Computed values

Ru(0001) surface with a 1/4 ML p(2×2) oxygen adlayer in hcp hollow sites, C atom (bonded to O and Co, and to 3 Ru of the surface; one of 2 alike) of intact adsorbed CoCp(CO)2, at a coverage of 0.99/nm² by r2SCAN on r2SCAN+rVV10 geometries → Bader charge of C (ground state) 0.48 e, Bader charge of C (with the core hole, counting its charge) -0.22 e, adsorbate's gain of Bader electrons with the core hole (which overstates the charge transfer) 1.10
bare cubic TaN(100), distorted, C atom (in C3H9Si; bonded to 3 H and Si; C-Si 1.89 Å; one of 2 alike) of reacted SiMe3(NHSiMe3) (split into C3H10NSi (on Ta) and C3H9Si (on Ta)), coverage 0.65 per nm² by r2SCAN on r2SCAN+rVV10 geometries (remark: the thin slab distorts; the surface is metastable, as it has a lower form; other products may be lower) → Bader charge of C (ground state) -0.73 e, Bader charge of C (with the core hole, counting its charge) -1.39 e, adsorbate's gain of Bader electrons with the core hole (which overstates the charge transfer) 0.52, range of the initial-state C 1s shifts over the like atoms (highest less lowest) 0.12 eV
bare RuAl(110), C atom (bonded to 2 O and C, and to Ru of the surface) of intact adsorbed CF3COOH, coverage 1.00 per nm² by r2SCAN on r2SCAN+rVV10 geometries → Bader charge of C (ground state) 1.00 e, Bader charge of C (with the core hole, counting its charge) 0.06 e, adsorbate's gain of Bader electrons with the core hole (which overstates the charge transfer) 0.77
Si(100)(2×1) with 0.5 ML OH and 0.5 ML H paired on each dimer, with OH confined to one side of the row, C atom (in C6H16HfN2; bonded to 2 H, N and C; one of 2 alike) of the adsorbed product of the step O-H* + O-Hf(NEtMe)3* → (O)2Hf(NEtMe)2* + HNEtMe (earlier: Hf(NEtMe)4 binds at O-H and loses NEtMe as HNEtMe), at a coverage of 0.85/nm² by r2SCAN on r2SCAN+rVV10 geometries (remark: the product may have lower forms) → Bader charge of C (ground state) 0.40 e, Bader charge of C (with the core hole, counting its charge) -0.72 e, adsorbate's gain of Bader electrons with the core hole (which overstates the charge transfer) 0.13, range of the initial-state C 1s shifts over the like atoms (highest less lowest) 0.07 eV